First-principles data

Q: What does DFT-HSE06 give for the (100) facet of PS₂Sc₄Si (I4̄m2) (7.9 Å film) (remark: doubtful: it includes the strain energy of another functional's geometry)?
A: The surface energy is 0.77 J/m2.

Q: What does DFT (LDA) give for the (11-20) surface of Rb2HfF6 (P-3m1) (9.1 Å film) (remark: doubtful: it includes the strain energy of another functional's geometry)?
A: The surface energy is 0.41 J/m2.